First-principles data

When a Vac<sub>S</sub><sup>0</sup> center (site 1 of 5) in Pt<sub>4</sub>S<sub>10</sub>Sn (space group C2/m, #12) (pure-element reservoirs, 30-atom supercell) is calculated with optB88-vdW (remark: doubtful: it includes the strain energy of another functional's geometry), the defect formation energy is 2.10 eV.

When a Vac<sub>Ta</sub><sup>0</sup> center (next to 12 Co, 3 Ta and 1 W) in Co<sub>8</sub>Ta<sub>3</sub>W (space group P3m1, #156) (pure-element reservoirs, 36-atom supercell) is calculated with PBEsol, the defect formation energy is 3.14 eV.

When a Si<sub>i</sub><sup>0</sup> center in Ca<sub>2</sub>Pt<sub>3</sub>Si<sub>4</sub>Zn (space group P-4m2, #115) (pure-element reservoirs, 40-atom supercell) is calculated with PBEsol, the defect formation energy is 2.39 eV.

When a Sn<sub>Ag</sub><sup>0</sup> center (next to 4 Ag, 4 Au and 4 Sn) in Ag<sub>4</sub>Au<sub>3</sub>Sn<sub>2</sub> (space group C2/m, #12) (pure-element reservoirs, 36-atom supercell) is calculated with PET-OMAD-S (machine-learned potential), the defect formation energy is 0.24 eV.